Simulation summary

Sr3Bi4 [Cmcm]; r²SCAN+rVV10; bare plasma frequency ωpl: 1.53 eV; Fermi-surface rms average of vF: 3.45 ×10⁵ m/s; ρλ: 77.9 ×10⁻¹⁶ Ω m²; smallest intraband plasma frequency: 1.15 eV; largest principal value of ωp: 1.71 eV; ρλ along the most favorable axis: 65.1 ×10⁻¹⁶ Ω m²
Zr2NiRuSb2 [I-42d]; r²SCAN; energy above the ground-state hull: 0.0 meV per atom; cohesive energy of the solid: 5.42 eV atom⁻¹; crystallographic density Dx: 8.11 g/cm3; DFT+SOC formation energy: -0.845 eV atom⁻¹
Y2Fe3Al [P63/mmc]; r²SCAN; average Bader charge of Y: 1.40 e; average Bader charge of Fe: -0.88 e; average Bader charge of Al: -0.15 e
CaCr2(P2O7)2 [P1]; r²SCAN+U; average Bader charge of Ca: 1.67 e; average Bader charge of Cr: 1.99 e; average Bader charge of P: 3.89 e; average Bader charge of O: -1.52 e
C12H26Cl2N2O2 [P-1]; r²SCAN+rVV10; energy offset between the first and second valence bands: 0.01 eV
TaMnAl2 [P4mm]; r²SCAN; E_form: -0.16 eV atom⁻¹
YCuAgSi2 [I-4m2]; r²SCAN; per-atom electron population of the occupied Y(4d) states: 2.2; barycentre of the filled part of the Y 4d band referenced to the Fermi energy: -2.89 eV; per-atom electron population of the occupied Cu(3d) states: 9.7; barycentre of the filled part of the Cu 3d band referenced to the Fermi energy: -3.58 eV; per-atom electron population of the occupied Ag(4d) states: 9.7; barycentre of the filled part of the Ag 4d band referenced to the Fermi energy: -6.20 eV
Cs2(N3)Br [P4/mbm]; r²SCAN+rVV10 shifted to the HSE06 gap; long-wavelength index of refraction: 1.74; ε∞: 3.04; optical constant n at 589 nm: 1.78; birefringence in the long-wavelength limit: 0.172; optical birefringence at 589 nm: 0.191; Abbe number Vd: 33